DFT results

hybrid DFT (HSE06) predicts that a strontium–tungsten defect pair (SrHf–WHf) in monoclinic HfO2 (P21/c) (charge +1, spin 1/2, about C1 symmetry, nucleus: Hf with 7 O at 2.04 to 2.27 Å, 3.89 Å from the atom with the most spin) (remark: this charge is never the stable one; the isotropic part lacks core polarization) has a ¹⁷⁷Hf Fermi contact hyperfine interaction of 5.35 MHz and a ¹⁷⁷Hf dipolar HFC A_dip (A∥ = A_iso + 2A_dip) of 2.83 MHz.